Simulation summary

Formula & System & Theory & Remark & Energy of segregation from the most favorable bulk Ru site (negative for exothermic segregation) [eV] \\
\hline
O interstitial at the asymmetric 77° (9 -5 -4 -3)/(-3 8 -5 -7) grain boundary in hcp Ru & rank 73 among 116 sites, lowest MLIP energy first, solute density 1.09 nm⁻² & RPBE & not checked against measurements & -0.52 \\